1. isolated P adatom on Zr(0001): transition-state theory on RPBE with PBEsol's prefactor (remark: the same calculation in r2SCAN+rVV10 missed its lab check on barriers; the program warned about an electronic state; the slab's magnetism may be an artefact; only a scale, as the barrier is under 3 kT) hopping rate per path in the easiest direction at 400 °C 4.8e+11 s⁻¹